First-principles data

HSE06 ΔSCF on r2SCAN+rVV10 geometries run on hydroxylated m-HfO2(-111) slab with 2.3 singly coordinated and 2.3 bridge-bonded OH groups per nm² of surface, surface Hf atom (bonded to 6 O, and to F of the adsorbate; 1.6 Å below the adsorbate-free surface's top heavy atom) beside intact adsorbed CF2, coverage 0.76 per nm² (remark: its lab check passed, but had no case like this; at best metastable, as a reacted form is lower; a bond of the surface opens; less sure for a transition metal in a compound) finished: ΔEB(Hf 4f7/2) relative to the substrate line = 0.42 eV